Computed values

Calculations on Ag1 Ge1 In1 S4 (No. 82) with DD-r2SCANH yield a theoretical widest gap near the Fermi level of 3.177 eV and a theoretical gap between filled and empty levels of 3.177 eV. With DFT-PBEsol, we obtain for neutral interstitial oxygen (O_i) in Ba1 F6 Ga1 Na1 (No. 149) (vs. pure elements, 27 atoms/cell) a defect formation energy of 2.2 eV. Calculations on a neutral Sc vacancy in Y4Sc2O9 (C2/m) (30-atom cell) with DFT (LDA) yield a net spin moment of the cell of 1 μB and a largest spin moment on one atom of 0.396 μB. With DFT-PBEsol, we obtain for the (010) face of Ag3 Ga2 Zn3 (No. 12) (5.1 Å thick film) a theoretical band gap of 0.0 eV. With DFT-HSE06, we obtain for Ag3AsS4 (silver thioarsenate) (No. 31) a theoretical widest gap near the Fermi level of 1.617 eV and a theoretical gap between filled and empty levels of 1.617 eV. Calculations on the (001) face of Cl2 K1 (No. 12) (8.8 Å thick film) with DFT (LDA) (remark: doubtful: it includes the strain energy of another functional's geometry) yield a surface energy of 0.3 J/m². With DFT-HSE06, we obtain for the (100) face of Co1 Fe1 Ni1 Pt1 (No. 119) (3.7 Å thick film) (remark: doubtful: the cells may be in different spin or electronic states, so their differences needn't come from the stated change) a density of states within about 0.2 eV of the Fermi level of 0.335 states/eV per atom and a spin polarisation near the Fermi level of -31.55 %. Calculations on Cl substituting for O (site 1 of 2) in Cu4O3 (I41/amd) (1 in 12) with BEEF-vdW (remark: doubtful: it includes the strain energy of another functional's geometry) yield a substitution energy of 1.9 eV. Calculations on Ca2 Sr5 (No. 12) with DFT-r2SCAN yield a lattice constant a of 13.25 Å, a lattice constant b of 5.919 Å and a lattice constant c of 9.498 Å. Calculations on substitutional scandium on the hafnium site (ScHf) in Co3 Hf2 Mn1 (No. 194) (1 in every 12 substituted) with DFT-PBEsol (remark: not the ground state) yield a density of states within about 0.4 eV of the Fermi level of 1.181 states/eV per atom, a spin polarisation near the Fermi level of 1.50 % and a largest spin moment on one atom of 0.699 μB. Calculations on substitutional aluminum on the nickel site (AlNi) in Cu1 Ni1 Pd6 (No. 123) (1 in every 4 substituted) with SOGGA11 (remark: doubtful: it includes the strain energy of another functional's geometry) yield a substitution energy of -2.6 eV. With DFT-r2SCAN, we obtain for the (001) face of Ni4 P2 Zr1 (No. 136) (5.3 Å thick film) a density of states within about 0.2 eV of the Fermi level of 0.783 states/eV per atom. Calculations on Ag2 Ga1 S3 (No. 9) with DFT (LDA) yield a density of states within about 0.4 eV of the Fermi level of 0.511 states/eV per atom. Calculations on a neutral missing strontium atom (VSr) in Al6 Sr1 Zn2 (No. 123) (vs. pure elements, 36 atoms/cell) with DFT-PBEsol yield a defect formation energy of 2.6 eV. Calculations on the (100) face of Ba2 S2 Se2 Ta1 (No. 139) (11.9 Å thick film) with HSEsol yield a density of states within about 0.2 eV of the Fermi level of 0.303 states/eV per atom. Calculations on Ge1 Nb1 Pd1 (No. 62) with DFT-r2SCAN yield a volume of 16 Å³ per atom.